First-principles data

In2Ga2N3As (space group Cm) / DFT-PBE (remark: doubtful: it includes the strain energy of another functional's geometry) / energy of mixing ΔE_mix (reference states: In₄N₃As and Ga₄N₃As, both in space group Cm) 83.73 meV per atom